hybrid DFT (HSE06) predicts that an As dangling bond backed by one each of As, Ga and In, with an OH group added, near the interface of Al2O3 on As-terminated In0.5Ga0.5As(001) (1.3 Å into the In0.5Ga0.5As from interface 2, the lower As-terminated (001) face of In0.5Ga0.5As against Al2O3) (remark: one site in one model; the site was built around H, so may be tight; a lower structure may be missing; the passivant also bonds to other atoms; not checked against measurements) has a binding energy (positive if bound) relative to a free OH radical (charge 0 before and after) of 3.26 eV and a binding energy (positive if bound) relative to a free OH radical (Fermi level at the VBM of In0.5Ga0.5As) of 3.10 eV.